According to r2SCAN meta-GGA, interstitial Zn in Nb (Im-3m) has a Bader charge on Zn of -0.98 e, a magnetic moment on the Zn atom of 0 μB, a relaxation volume ΔV_rel of 21.6 Å3 and a minimum Zn-Nb distance of 2.35 angstrom.